{"compound": "Pca2₁ HfO₂", "system": "epitaxially strained to the (111) plane of the polar phase at 0% biaxial strain, in its own lowest-energy orientation", "method": "DFT-r2SCAN", "remark": "not checked against measurements", "shortest edge of the pseudocubic cell [Å]": 5.030, "middle edge of the pseudocubic cell [Å]": 5.059, "longest edge of the pseudocubic cell [Å]": 5.247}
{"compound": "ZrO₂:Nb,N (antipolar Pbca, Nb = 3.12% of cations, N = 1.56% of anions)", "system": "cell and ions relaxed to zero stress, single Zr₃₁NbO₆₃N SQS cell", "method": "DFT (LDA)", "remark": "not checked against measurements", "shortest edge of the pseudocubic cell [Å]": 4.981, "middle edge of the pseudocubic cell [Å]": 5.026, "longest edge of the pseudocubic cell [Å]": 5.210}
{"compound": "antipolar orthorhombic Hf₀.₅Zr₀.₅O₂ (space group Pbca) in which lanthanum and titanium substitute for 6.25% and 3.12% of the cations, respectively, and 1.56% of the oxygen sites are left empty to compensate", "system": "cell and ions relaxed to zero stress, single Zr₁₅Hf₁₄La₂TiO₆₃ SQS cell", "method": "DFT-PBEsol", "remark": "not checked against measurements", "shortest edge of the pseudocubic cell [Å]": 5.031, "middle edge of the pseudocubic cell [Å]": 5.098, "longest edge of the pseudocubic cell [Å]": 5.248}
{"compound": "monoclinic HfO₂, space group P21/c, doped with samarium (6.25% of cation sites) and containing 1.56% compensating oxygen vacancies", "system": "cell and ions relaxed to zero stress, single Hf₃₀Sm₂O₆₃ SQS cell", "method": "DFT-PBEsol", "remark": "not checked against measurements", "shortest edge of the pseudocubic cell [Å]": 5.142, "middle edge of the pseudocubic cell [Å]": 5.190, "longest edge of the pseudocubic cell [Å]": 5.307}
{"compound": "tetragonal (P42/nmc) Hf0.5Zr0.5O2 with Ga on 12.5% of the cation sites and Ta on 12.5% of the cation sites", "system": "stress-free, one quasi-random Hf12Zr12Ga4Ta4O64 cell", "method": "DFT-PBEsol", "remark": "not checked against measurements", "shortest edge of the pseudocubic cell [Å]": 5.019, "middle edge of the pseudocubic cell [Å]": 5.024, "longest edge of the pseudocubic cell [Å]": 5.214}
{"compound": "non-polar orthorhombic (Pbcn) HfO2 with Ti on 25% of the cation sites", "system": "stress-free, one quasi-random Hf24Ti8O64 cell", "method": "DFT (LDA)", "remark": "not checked against measurements", "shortest edge of the pseudocubic cell [Å]": 4.798, "middle edge of the pseudocubic cell [Å]": 5.063, "longest edge of the pseudocubic cell [Å]": 5.590}
{"compound": "monoclinic HfO₂, space group P21/c, with Gd on 3.12% and Nb on 3.12% of cation sites", "system": "cell and ions relaxed to zero stress, single Hf₃₀GdNbO₆₄ SQS cell", "method": "DFT-PBEsol", "remark": "not checked against measurements", "shortest edge of the pseudocubic cell [Å]": 5.104, "middle edge of the pseudocubic cell [Å]": 5.185, "longest edge of the pseudocubic cell [Å]": 5.274}
{"compound": "tetragonal (P42/nmc) Hf0.5Zr0.5O2 with uncompensated vacancies on 3.12% of the O sites", "system": "clamped to the polar phase's (111) plane at -2% biaxial strain, in its own lowest orientation, one quasi-random Hf16Zr16O62 cell", "method": "DFT-PBEsol", "remark": "not checked against measurements; the tetragonal cell is distorted, and is tetragonal only on average; the atoms moved further after the cell was relaxed, which leaves some stress", "shortest edge of the pseudocubic cell [Å]": 5.044, "middle edge of the pseudocubic cell [Å]": 5.044, "longest edge of the pseudocubic cell [Å]": 5.184}